{"compound": "C₄H₇CdN₃O₆S", "space_group": "P1̄", "method": "r2SCAN+rVV10", "shortest Cd–O bond length [Å]": 2.31}
{"compound": "LaIr₂SnP", "space_group": "P4/nmm", "method": "r²SCAN", "shortest Ir–P bond length [Å]": 2.27, "shortest Ir–Sn bond length [Å]": 2.79, "shortest La–Ir bond length [Å]": 3.13}
{"compound": "CaPd₃Au", "space_group": "Imma", "method": "r²SCAN", "nearest-neighbour Pd–Pd distance [Å]": 2.64, "shortest Pd–Au bond length [Å]": 2.70, "shortest Ca–Pd bond length [Å]": 2.79}
{"compound": "Gd₂SiO₄Te", "space_group": "Pbcm", "method": "r²SCAN", "shortest Si–O bond length [Å]": 1.63, "shortest Gd–O bond length [Å]": 2.43, "shortest Gd–Te bond length [Å]": 3.12}
{"compound": "Li₂AgSbSe₄", "space_group": "I4̄", "method": "r2SCAN+rVV10", "shortest Sb–Se bond length [Å]": 2.50, "shortest Li–Se bond length [Å]": 2.51, "shortest Ag–Se bond length [Å]": 2.62}
{"compound": "SrIr₂Zn₅", "space_group": "Immm", "method": "r²SCAN", "shortest Ir–Zn bond length [Å]": 2.42, "shortest Sr–Ir bond length [Å]": 3.31}
{"compound": "AsIF₈", "space_group": "C2/c", "method": "r2SCAN+rVV10", "shortest As–F bond length [Å]": 1.71, "shortest I–F bond length [Å]": 1.87}
{"compound": "CsCa(NO₂)₃", "space_group": "R3", "method": "r²SCAN", "shortest N–O bond length [Å]": 1.25, "shortest Ca–O bond length [Å]": 2.51, "shortest Cs–O bond length [Å]": 3.17}
{"compound": "Ta₃VCr₇Al", "space_group": "P3m1", "method": "r²SCAN", "nearest-neighbour Cr–Cr distance [Å]": 2.37, "shortest V–Cr bond length [Å]": 2.45, "shortest Ta–Cr bond length [Å]": 2.83, "shortest Cr–Al bond length [Å]": 2.84}
{"compound": "Ag₁₃Ga₂", "space_group": "P1̄", "method": "r²SCAN", "shortest Ag–Ga bond length [Å]": 2.81, "nearest-neighbour Ag–Ag distance [Å]": 2.84}
{"compound": "Fe₇Al₄Ge₆", "space_group": "Im3̄m", "method": "r²SCAN", "shortest Fe–Ge bond length [Å]": 2.33, "shortest Fe–Al bond length [Å]": 2.72}
{"compound": "Y₄SnGe₂", "space_group": "I4̄2d", "method": "r²SCAN", "shortest Y–Ge bond length [Å]": 2.90, "shortest Y–Sn bond length [Å]": 3.02}
{"compound": "Tl₂UBr₅Cl", "space_group": "I4mm", "method": "r2SCAN+rVV10", "shortest U–Cl bond length [Å]": 2.56, "shortest U–Br bond length [Å]": 2.73, "shortest Tl–Br bond length [Å]": 3.49}
{"compound": "NaAg₇Cl₁₂", "space_group": "Im3̄", "method": "r²SCAN", "shortest Ag–Cl bond length [Å]": 2.52, "shortest Na–Cl bond length [Å]": 3.50}
{"compound": "MoPd₂Si₃", "space_group": "Pmc2₁", "method": "r²SCAN", "shortest Pd–Si bond length [Å]": 2.40, "shortest Mo–Si bond length [Å]": 2.50}
{"compound": "Ra₂PuTiO₆", "space_group": "Fm3̄m", "method": "r²SCAN", "shortest Ti–O bond length [Å]": 2.00, "shortest Pu–O bond length [Å]": 2.23, "shortest Ra–O bond length [Å]": 2.99}
{"compound": "SrZrO₃", "space_group": "C2/m", "method": "r²SCAN", "shortest Zr–O bond length [Å]": 2.01, "shortest Sr–O bond length [Å]": 2.41}
{"compound": "YCoSn", "space_group": "C2/m", "method": "r²SCAN", "shortest Co–Sn bond length [Å]": 2.51, "shortest Y–Co bond length [Å]": 2.66}
{"compound": "La2Pt6GeB", "space_group": "I4mm", "method": "r²SCAN", "shortest Pt–B bond length [Å]": 2.13, "shortest Pt–Ge bond length [Å]": 2.35, "shortest La–Pt bond length [Å]": 2.97}
{"compound": "Rb3AlSb2", "space_group": "Ibam", "method": "r2SCAN+rVV10", "shortest Al–Sb bond length [Å]": 2.76, "shortest Rb–Sb bond length [Å]": 3.57}
{"compound": "Nb₁₄MoSn", "space_group": "P4/mmm", "method": "r²SCAN", "nearest-neighbour Nb–Nb distance [Å]": 2.80, "shortest Nb–Mo bond length [Å]": 2.81, "shortest Nb–Sn bond length [Å]": 2.93}
{"compound": "C₂₈H₃₀MnN₄O₈", "space_group": "P1̄", "method": "r2SCAN+rVV10", "shortest H–O bond length [Å]": 0.97, "shortest N–H bond length [Å]": 1.02, "shortest H–C bond length [Å]": 1.08, "shortest C–O bond length [Å]": 1.25, "shortest N–C bond length [Å]": 1.33, "nearest-neighbour C–C distance [Å]": 1.39}
{"compound": "TiIrAl3", "space_group": "Pm-3m", "method": "r²SCAN", "shortest Ir–Al bond length [Å]": 2.57, "nearest-neighbour Al–Al distance [Å]": 2.73, "shortest Ti–Al bond length [Å]": 2.76}
{"compound": "CaRh2Zn3", "space_group": "P6/mmm", "method": "r²SCAN", "shortest Rh–Zn bond length [Å]": 2.54, "shortest Ca–Rh bond length [Å]": 3.11}
{"compound": "Ti₄Ir₂Pd₃", "space_group": "C2/m", "method": "r²SCAN", "shortest Ti–Pd bond length [Å]": 2.55, "shortest Ti–Ir bond length [Å]": 2.60}
{"compound": "Ba₂PdPtGa₆", "space_group": "R3̄m", "method": "r²SCAN", "shortest Pd–Ga bond length [Å]": 2.46, "shortest Pt–Ga bond length [Å]": 2.58, "shortest Ba–Ga bond length [Å]": 3.54}
{"compound": "Sc₂Nb₂C₃", "space_group": "C2/m", "method": "r²SCAN", "shortest Nb–C bond length [Å]": 2.12, "shortest Sc–C bond length [Å]": 2.31}
{"compound": "KLi₃Cu₄F₁₂", "space_group": "C2/m", "method": "r²SCAN", "shortest Cu–F bond length [Å]": 1.87, "shortest Li–F bond length [Å]": 1.95, "shortest K–F bond length [Å]": 2.69}
{"compound": "Ag2NiCl4", "space_group": "Cmmm", "method": "r2SCAN+U", "shortest Ni–Cl bond length [Å]": 2.43, "shortest Ag–Cl bond length [Å]": 2.75}
{"compound": "RbH₂SI", "space_group": "Pmma", "method": "r2SCAN+rVV10", "shortest H–S bond length [Å]": 1.36, "shortest H–I bond length [Å]": 2.73, "shortest Rb–S bond length [Å]": 3.49}
{"compound": "SrBiO3", "space_group": "R-3", "method": "r²SCAN", "shortest Bi–O bond length [Å]": 2.25, "shortest Sr–O bond length [Å]": 2.48}
{"compound": "NiPd6Sn", "space_group": "P4/mmm", "method": "r²SCAN", "shortest Ni–Pd bond length [Å]": 2.71, "nearest-neighbour Pd–Pd distance [Å]": 2.71, "shortest Pd–Sn bond length [Å]": 2.81}